{"compound": "α-Bi2Ti4O11", "method": "DD-r²SCANH with spin-orbit coupling", "calculated VBM–CBM gap [eV]": 3.99, "measured": "optical gap 3.24 eV (monoclinic, powder, UV-Vis diffuse reflectance)"}
{"compound": "Hg3NbF6", "space_group": "P-31m", "method": "rev-vdW-DF2", "average volume per atom [A^3/atom]": 17.3}
{"compound": "TiV4B4P3", "space_group": "Amm2", "method": "r²SCAN+rVV10", "heat of formation [eV atom⁻¹]": -0.84}
{"compound": "Li5Ir2AlSi2", "space_group": "R-3m", "method": "r²SCAN", "magnetic moment per atom [μ_B/atom]": 0.00}